DFT results

## amorphous gallium-zinc oxide (1:2 Ga:Zn), O atom (bonded to 1 Ga and 3 Zn; to 1 Ga and 2 Zn without the defect; 2.39 Å from the defect) at an O vacancy (charge +2; the missing O was bonded to 1 Ga and 3 Zn; nearest metals Ga at 1.8 Å, Zn at 2.2 Å, Zn at 2.3 Å, Zn at 2.3 Å and Zn at 3.1 Å)
HSE06 on r2SCAN geometries results
remark: such values missed their lab check; a learned potential made the glass
quadrupole coupling C_Q of ¹⁷O: 2.96 MHz

## Ga/Hf(0001) (single adatom)
transition-state theory on RPBE with PBEsol's prefactor results
remark: the same calculation in r2SCAN+rVV10 missed its lab check on barriers; the slab's magnetism may be an artefact
rate per path of hopping in the easiest direction (25 °C): 6.6e+08 s⁻¹
rate per path of hopping in the easiest direction (100 °C): 3.7e+09 s⁻¹
rate per path of hopping in the easiest direction (250 °C): 2.7e+10 s⁻¹
rate per path of hopping in the easiest direction (400 °C): 8.1e+10 s⁻¹

## hexagonal La2O3(0001) dosed from the pristine state to 5.8 adsorbed HCl per nm², in-plane supercell area: 1.20 nm2
r2SCAN+rVV10 results
remark: a rebuilt layer, which a real surface needn't reach
mean Bader charge before the modification (surface O bonded to 1 H of the added atoms): -1.41 e
mean Bader charge after the modification (surface O bonded to 1 H of the added atoms): -1.35 e
mean length of the intact back bonds to La before the modification (surface O bonded to 1 H of the added atoms): 2.618 Å
mean length of the intact back bonds to La after the modification (surface O bonded to 1 H of the added atoms): 2.712 Å

## orthorhombic zirconium disilicide (ZrSi2) in Cmcm, unsupported (110) film with a thickness of 1.91 nm, made, 32-layer slab, Si-terminated on both sides, outermost Si–Si interlayer spacing 0.37 Å before relaxation, transport along [1-10] at 300 K
PBEsol on rescaled r2SCAN geometries results
remark: not checked against measurements
ballistic conductance per width: 4.16 G₀/nm
ballistic conductance per cross-sectional area: 0.170 ×10¹⁵ S/m²
ratio to the bulk's ballistic conductance per area: 0.703
ratio to the bulk's conductivity (at the same constant relaxation time): 0.375

## HfF4(100), ligand transfer F* + SnCl4 → Cl* + SnFCl3, which hands Cl to a top Hf atom (originally bonded to 6 F), 1.52 nm² cell
rev-vdW-DF2//r2SCAN+rVV10 results
remark: r2SCAN+rVV10 missed its lab check on barriers; a higher saddle may lie on the way
activation barrier (from the adsorbed state): 0.47 eV
transition-state energy (relative to the separated reactants): -0.01 eV
reverse barrier (from the adsorbed products): 0.06 eV
overall barrier (largest rise from any state to a later one, desorption included): 1.07 eV

## amorphous indium-zinc oxide (5:1 In:Zn), In atom (bonded to 6 O at 2.06 to 2.33 Å), quenched structure 6, no defects
r2SCAN results
remark: such values missed their lab check, which had only other elements; a learned potential made the glass
quadrupole coupling C_Q of ¹¹⁵In: 278 MHz
field-gradient asymmetry η: 0.28

## Ge(110) with a full layer of H, one on each top Ge atom, etch step Br2(g) → Br (held as an anion, near the surface but with no covalent bond to it) + Br (on the site's own Ge and its neighbour Ge), with the surface's Ge-Ge (the named bond) parted (the first reaction of Br2 near the Ge-Ge chain bond of (*Ge)(*GeH)2GeBr), in-plane supercell area: 1.36 nm2
HSE06-D3(BJ)//r2SCAN+rVV10 results
remark: not checked against measurements
adsorption energy before reaction (negative if bound): -0.42 eV
reaction energy (from the separated reactants to the product): 0.23 eV

## dissociation of adsorbed CH3NH2 into adsorbed CH3NH and H on Mo/Si-terminated tetragonal MoSi2(110)
rev-vdW-DF2 results
N-H distance in the transition state (breaking bond): 1.59 Å
magnitude of the transition state's imaginary frequency (rigid slab): 1000 cm-1
net Bader charge on the adsorbate in the transition state: -0.48 e
zero-point correction to the forward barrier: -0.25 eV

## reaction IrCl(CO)3* → IrCl(CO)2* + CO* on Si-terminated IrSi(011) (axes b < a < c) precovered with 19.1 Ir per nm², periodic surface cell of 1.57 square nanometres
r2SCAN+rVV10//rev-vdW-DF2 results
remark: the same calculation in rev-vdW-DF2 missed its lab check on clean surfaces' barriers; the clean surface's value is doubtful; the top lies below the separated reactants or products
energy of the transition state less that on the clean surface, both relative to the gas: -0.48 eV

## the aqueous cleavage of the Si-O bond of SiF3-OZr(OH)3 (a cluster model of a silicate of Zr) by water, 3 further explicit waters, in pure water, an alternative to the lowest path found, associative path
PBE0-D3(BJ)/SMD//B3LYP-D4 results
remark: this method missed its lab check; the metal has fewer neighbors than in many solids, so may react far more easily than its film; the metal may hold too few waters; forms with a further bridge, which can be much lower, were left out
Gibbs energy barrier at 25 °C (largest rise from the reactants or any minimum reached first): 49.5 kJ/mol

## monoclinic HfO2 in P21/c, Si on Hf's site next to W on Hf's site, charge -1, spin 1/2, about C1 symmetry, nucleus: O with 1 Si at 1.67 Å and 2 Hf at 2.11 to 2.19 Å, 4.89 Å from the atom with the most spin
HSE06 results
remark: may be spin-contaminated
isotropic ¹⁷O hyperfine coupling a: 62.6 MHz
axial ¹⁷O hyperfine coupling b (A∥ = a + 2b): 8.52 MHz
quadrupole coupling eQVzz/h of ¹⁷O: -3.36 MHz
field-gradient asymmetry η: 0.56
net spin on the atom (in its Voronoi cell): -0.052 electrons
net s spin on the atom (in its PAW sphere): -0.007 electrons

## bare diamond(100), with symmetric dimers (2×1), O atom (bonded to C, and to C of the surface; accepting an H bond from O) of intact adsorbed acetylacetone (enol), adsorbate coverage of 0.99 per nm²
HSE06 ΔSCF on r2SCAN+rVV10 geometries results
remark: not checked against measurements; at best metastable, as a reacted form is lower
core-level O 1s binding-energy shift (relative to O bonded to C in gaseous Hacac): 0.79 eV

## 4H-SiC in P63mc, Cl on C's site next to vanadium (V, which isn't a vacancy) on Si's site, on the quasi-cubic site of C and the quasi-cubic site of Si, net spin 2 μB at charge +2 and 3 μB at charge +1
HISS results
remark: the spin is unsure; from an extrapolated curve; such barriers missed their lab check, and real ones can be far lower
classical capture barrier from the configuration-coordinate curves (hole capture at charge +1): 1.66 eV

## elementary step CH3CH2I* → CH3CHI* + H* on I-covered Mo(110) with 5.3 preadsorbed I atoms per nm², periodic surface cell of 1.12 square nanometres
harmonic transition-state theory on RPBE//rev-vdW-DF2 results
remark: the barrier may be too high, as the path starts above the reactants' lowest state; the layer rearranges into a higher form than its reference, and a lower one may exist; the reactant is unbound in this method, so this means little
log10 of the forward rate constant in s⁻¹ (200 °C): -4.4
log10 of the forward rate constant in s⁻¹ (300 °C): -1.5
log10 of the forward rate constant in s⁻¹ (400 °C): 0.5

## F/Al(111) at a coverage of 14.5 atoms/nm², recoil ejection of AlF from the surface, AlF kicked collectively along the outward normal, 1 Al–Al + 4 Al–F bonds to the surface, Al depth 1.46 Å below the top atom, cell area 0.83 nm², 0 K
r2SCAN results
remark: this method missed its lab check on differences between elements' cohesive energies
frozen-atom removal energy (to take neutral AlF far away with every atom frozen): 8.13 eV

## lone chromium adatom on otherwise adsorbate-free β-Mo2N(001)
RPBE results
remark: the same calculation in r2SCAN+rVV10 missed its lab check on barriers
hopping diffusion barrier in the easiest direction: 0.474 eV

## alpha-alumina in R-3c, silicon in an interstitial position (Si(i)), charge state +2
HSE06 results
on-site force constant of Si (softest direction): 39.7 eV/Å²
on-site force constant of Si (intermediate direction): 40.2 eV/Å²
on-site force constant of Si (stiffest direction): 40.2 eV/Å²

## reaction of Ga(NH2)F2 with NH3 to form Ga(NH2)2F and HF in the gas phase
collision-limit rate theory on ωB97M-V//ωB97X-D3(BJ) results
remark: this method missed its lab check on rates; no saddle was found, and the real rate may be far lower; the pair may be trapped as a complex
log10 of an upper bound on the rate constant in cm³ molecule⁻¹ s⁻¹ (100 °C, high-pressure limit): -14.8
log10 of an upper bound on the rate constant in cm³ molecule⁻¹ s⁻¹ (200 °C, high-pressure limit): -13.5
log10 of an upper bound on the rate constant in cm³ molecule⁻¹ s⁻¹ (300 °C, high-pressure limit): -12.6
log10 of an upper bound on the rate constant in cm³ molecule⁻¹ s⁻¹ (400 °C, high-pressure limit): -11.9

## monoclinic (P21/c) Hf0.5Zr0.5O2 with Mg on 3.12% of the cation sites and compensating vacancies on 1.56% of the O sites, clamped to the polar phase's (001) plane at +3% biaxial strain, in its own lowest orientation, one quasi-random Zr16Hf15MgO63 cell
r2SCAN+rVV10 results
remark: not checked against measurements
energy relative to the polar Pca21 film: -101.5 meV per formula unit

## clean Si-Co-Si trilayer-terminated CoSi2(111), surface Co atom (bonded to 7 Si, and to P of the adsorbate; 0.2 Å below the adsorbate-free surface's top heavy atom) beside intact adsorbed PCl3, adsorbate coverage of 0.91 per nm²
RPBE ΔSCF on r2SCAN+rVV10 geometries results
remark: its lab check passed, but had no case like this; its calibration, in a metal, may not carry over; at best metastable, as a reacted form is lower
core-level Co 2p3/2 binding energy (from the Fermi level, calibrated to one measured line): 778.77 eV

## pristine AlN (10-10) facet, O atom (bonded to 3 Al of the surface) of reacted W(CO)6 (split into C6O5W (on Al and N) and O (on Al)), adsorbate coverage of 1.08 per nm²
HSE06 ΔSCF on r2SCAN+rVV10 geometries results
remark: its lab check passed, but had no case like this; other products may be lower
core-level O 1s binding energy (from the vacuum level of the adsorbate-free surface, calibrated to one measured line): 536.18 eV

## Rh(acac)(cod) adsorbed on Rh(100), acac: acetylacetonate, cod: 1,5-cyclooctadiene
rev-vdW-DF2 results
remark: some starts fell apart, so it may be short-lived
shortest bond from adsorbate Rh to surface Rh: 2.76 Å
shortest bond from adsorbate C to surface Rh: 2.13 Å
shortest bond from adsorbate O to surface Rh: 2.05 Å
shortest bond from adsorbate H to surface Rh: 1.90 Å
longest C-C bond length within the adsorbate: 1.54 Å
longest Rh-O bond length within the adsorbate: 2.29 Å

## amorphous indium-zinc oxide (1:2 In:Zn), O atom (bonded to 2 In and 2 Zn; 3.05 Å from the defect) at interstitial H (charge +1; as a hydroxyl; nearest metals Zn at 2.3 Å, Zn at 2.4 Å, Zn at 2.6 Å, Zn at 2.6 Å and Zn at 2.6 Å)
r2SCAN results
remark: not checked against measurements; a learned potential made the glass; without the cell's charged background, about 0.2 eV higher per unit of positive charge; with the core hole its sign may differ
initial-state O 1s binding-energy shift (relative to its element's mean in the defect-free film): 0.16 eV
initial-state O 1s binding-energy shift (relative to the same atom without the defect): 0.10 eV

## Ti substituting for Al at the coincidence interface of RuAl(110) with O-terminated α-quartz SiO2(0001), most stable site, one solute atom per 1.26 nm², matched at 10:6 surface cells, rotated by 0°, SiO2 strained by 1.1% and -1%
r2SCAN results
remark: an idealized interface, with no sites tried inside the SiO2; the partner has distorted; may not be fully relaxed; the host has moments that may be an artifact; the interface was relaxed in a higher electronic state
shortest Ti-O distance from the solute: 2.01 Å
shortest Ti-Ru distance from the solute: 2.50 Å
Bader charge of the Ti solute: 1.73 e
Voronoi volume of the Ti solute: 13.5 Å³